Simulation summary

When Li2Mn3SiO6 (P31m) is calculated with r2SCAN+U (remark: the magnetic order is undecided), the magnetic moment is 0.00 μ_B/atom.
We ran DFT (r2SCAN) on Ga2 Ge1 O5 (P-1, triclinic) and found that its magnetic moment is 0.00 μ_B/atom.
We ran r2SCAN+rVV10 on Sc2CHF (P3m1) and found that its magnetic moment is 0.00 μ_B/atom.
When Nb2 O5 Ru1 (P-1, triclinic) is calculated with DFT (r2SCAN) (remark: the magnetic order is undecided), the magnetic moment is 0.00 μ_B/atom.